First-principles data

- AuCu₂Hg₂I₈Na (space group F222, orthorhombic): PBE average bond length from Na to its 4 closest atoms 3.008 Å
- sodium niobium oxide (NaNbO₃) (space group C2/c, monoclinic): r2SCAN average bond length from Na to its 4 closest atoms 2.317 Å
- Na3Li2ReO6 (space group C2): PBEsol average bond length from Na to its 4 closest atoms 2.305 Å, average bond length from Li to its 4 closest atoms 2.115 Å
- B₄Li₃NaO₈ (space group P1, triclinic): PBEsol average bond length from Na to its 4 closest atoms 2.203 Å
- AgGe₂Na₃S₆ (space group P1, triclinic): r2SCAN average bond length from Na to its 4 closest atoms 2.785 Å
- B₄LiNa₃O₈ (space group P1, triclinic): PBEsol average bond length from Na to its 4 closest atoms 2.277 Å
- InNa₄O₆V (space group Cm, monoclinic): PBEsol average bond length from Na to its 4 closest atoms 2.367 Å